Computed values

Calculations on Mg5O4Te (space group P-421m) with r2SCAN yield a time between a hot electron's emissions of polar phonons of 7.7 fs, a cooling rate of a hot electron by polar phonons of 8.301 eV/ps, a mass of a hot electron of 0.315 mₑ and a difference 1/ε∞ − 1/ε0 behind the cooling of 0.1124.